Computed values

Mg/Ge co-doped zinc-blende AlN (8.33% Mg and 8.33% Ge, as fractions of cation sites), stress-free, one quasi-random Al40Mg4Ge4N48 cell
functional: HSE06 on r2SCAN+rVV10 geometries
remark: not checked against measurements
valence-band maximum relative to that of the wurtzite phase, aligned at the anions: 0.28 eV
conduction band minimum relative to that of the wurtzite phase, anion-aligned: -0.48 eV

Ir interstitial in a-ZrSiO4, charge 0, mean over cells' lowest sites
functional: HSE06 on r2SCAN geometries
remark: not checked against measurements; a learned potential made the glass
incorporation energy relative to an isolated Ir atom: -2.91 eV

gaseous GeH3(NiPr2), name: (diisopropylamino)germane
functional: G0W0@ωB97X-D3(BJ)//ωB97X-D3(BJ)
remark: not checked against measurements
binding energy of occupied level 17, counted from the highest, with levels of like energy grouped: 22.3 eV
binding energy of occupied level 18, counted from the highest, with levels of like energy grouped: 23.2 eV
binding energy of occupied level 19, counted from the highest, with levels of like energy grouped: 24.9 eV
binding energy of occupied level 20, counted from the highest, with levels of like energy grouped: 27.5 eV

In2SSe (GaSe structure) bilayer, AbbA BccB, layers ordered S-In-In-Se then Se-In-In-S going up, sites lettered from the bottom, anions in capitals
functional: r2SCAN+rVV10
remark: not checked against measurements
vdW gap d_vdW (atomic plane to atomic plane): 3.161 angstrom
potential step ΔV (upper minus lower vacuum): -6.3 mV
rigid-layer shear mode frequency: 12.8 1/cm
out-of-plane rigid-layer mode frequency: 23.9 1/cm
ΔV (electrostatic potential averaged over atomic sites, top layer − bottom layer): -6.3 mV
electron transfer between the layers (positive when the upper layer gains electrons): 0.37 ×10¹² cm⁻²

Si0.5Ge0.5(100)-(2×1):Cl with one Cl per dimer atom, C atom (in CH3; bonded to 3 H, and to Si of the surface) of reacted AlMe2Cl (split into CH3AlCl2 (with Cl from the slab, on Cl) and CH3 (on Si)), coverage 0.82 per nm²
functional: r2SCAN+rVV10
remark: one random arrangement of the alloy; other products may be lower
bond length d(C-H): 1.09 angstrom
interatomic distance of the C-Si bond (adsorbate to substrate): 1.86 angstrom
z − z(top heavy atom of the adsorbate-free surface): -0.1 angstrom

amorphous gallium-zinc oxide (5:1 Ga:Zn), O atom (bonded to 4 Ga; to 3 Ga without the defect; 3.25 Å from the defect) at interstitial H (charge -1; as a hydroxyl; nearest metals Ga at 2.3 Å, Ga at 2.5 Å, Ga at 2.6 Å, Zn at 2.7 Å and Ga at 2.9 Å)
functional: HSE06 on r2SCAN geometries
remark: such values missed their lab check; a learned potential made the glass; metals trap two of the electrons; the sign means little, as η is near 1
¹⁷O C_Q: -3.67 MHz

pseudomorphic Si0.5Ge0.5/Si(001), Ge atom (bonded to 3 Si at 2.41 to 2.56 Å; 2.1 Å from the defect's centre; 0.7 Å into the Si0.5Ge0.5 from the interface) at a Si vacancy (charge 0; 2.1 Å into the Si0.5Ge0.5 from the interface) in a stack
functional: HSE06 ΔSCF
remark: atoms' shifts narrowly missed their lab check; one small model of the interface
Ge 2p core-level shift relative to the same atom in the defect-free structure: -0.10 eV

rhombohedral BaTiO3, N interstitial
functional: DD-RSH-CAM
remark: a lower state may be missing; a charge may not be stable; this method missed its lab check on levels
zero-phonon transition energy for hole capture by the q = +1 defect: 2.65 eV
reorganization energy for hole capture by the q = +1 defect: 2.64 eV

baddeleyite (ZrO2), Ta-Si pair (Ta_Zr–Si_Zr), charge +1, atom: O with 1 Si at 1.69 Å and 3 Zr at 2.41 to 2.84 Å, 1.7 Å from the defect
functional: r2SCAN ΔSCF
remark: such values missed their lab check
oxygen 1s core-electron binding energy minus its value at the same site in the defect-free lattice: 0.58 eV
O 1s core-level binding energy shift relative to the average over O sites in the perfect crystal: 0.81 eV
initial-state contribution to the O 1s core-level shift relative to the same site in the perfect crystal: 0.32 eV
final-state contribution to the O 1s core-level shift relative to the same site in the perfect crystal: 0.26 eV

Si vacancy near the interface of nitrided SiO2 on Si0.75Ge0.25(110) strained to Si, 2.7 Å into the Si0.75Ge0.25 from interface 1, at a site bonded to 2 Ge + 2 Si
functional: HSE06
remark: one site in one model
net spin moment of the cell at charge -1: 1 μB
minimum Si-Ge distance across the vacancy (q = -1): 2.66 angstrom
largest Hirshfeld atomic magnetic moment, on Si, in charge state -1: 0.26 μB

hexagonal GaN, Sc-O pair (Sc_Ga–O_N), charge +1
functional: r2SCAN
remark: such values missed their lab check, which had only other elements
Ga 2p binding-energy shift from the defect-free crystal in the initial-state approximation (average of 3 atoms 2.5 Å from the defect center): 0.85 eV

As dangling bond on an As–As pair whose other back-bonds go to two Ga, near the Al2O3/As-terminated GaAs(001) interface, 1.6 Å into the GaAs from interface 2, the lower As-terminated (001) face of GaAs against Al2O3, total charge 0, reaction: As-H → H in one of that atom's back bonds
functional: r2SCAN
remark: one path at one site in one model; the bonds that change differ from those named; the reactants have a lower arrangement; not checked against measurements
energy of the initial state relative to the neutral passivated site alone: 0.29 eV

cubic Y2O3 (Ia-3), F on O's site next to N on O's site, charge -1, spin 1/2, about C1 symmetry, nucleus: O with 4 Y at 2.21 to 2.29 Å, 2.25 Å from the atom with the most spin
functional: PBEsol on HSE06 geometries
remark: this charge is never the stable one; the sign means little, as η is near 1
quadrupolar coupling constant χ of oxygen-17: 0.80 MHz

a single P adatom on monolayer 1T-HfS2
functional: r2SCAN+rVV10
adatom–S bond length (shortest) at the lowest-barrier diffusion transition state: 2.08 angstrom
adatom height at the transition state of the easiest hop, relative to the clean surface's outermost atom: 0.86 angstrom
Bader charge at the transition state for the most favourable hop: 0.02 e
adatom spin moment magnitude (Hirshfeld) at the lowest-barrier hopping saddle point: 0.32 μB

MgAl2O4 spinel (Fd-3m), Nb on Mg's site, with the pure elements as reservoirs
functional: HSE06
remark: a hybrid suits this metal reservoir poorly; not checked against measurements
ΔHf (EF = E_VBM + Eg/2): 3.25 eV
preferred defect charge q with the electron chemical potential at mid-gap: 2 e
formation energy in the +3 charge state with the Fermi level at the valence band maximum: -6.93 eV
formation energy in the +2 charge state with the Fermi level at the valence band maximum: -3.93 eV
formation energy in the +1 charge state with the Fermi level at the valence band maximum: -0.12 eV
formation energy in the 0 charge state with the Fermi level at the valence band maximum: 5.95 eV

amorphous gallium-zinc oxide (1:1 Ga:Zn), O atom (bonded to 1 Ga and 3 Zn; 3.75 Å from the defect) at interstitial H (charge -1; as a hydroxyl; nearest metals Zn at 2.4 Å, Ga at 2.4 Å, Zn at 2.4 Å, Zn at 2.6 Å and Ga at 3.2 Å)
functional: HSE06 on r2SCAN geometries
remark: such values missed their lab check; a learned potential made the glass; metals trap two of the electrons; includes a lasting rearrangement of the glass; the sign means little, as η is near 1
¹⁷O C_Q: 1.80 MHz